Within PBE, Na2CoSnO4 (space group C2/m) (remark: doubtful) is found to have a harmonic average of the effective mass of holes over crystal directions of 5.339 m₀.
S5Se3Sn3Zr (space group P1) was studied in PBE+D3(BJ) (remark: doubtful), where its harmonic average of the effective mass of holes over crystal directions equals 0.693 m₀.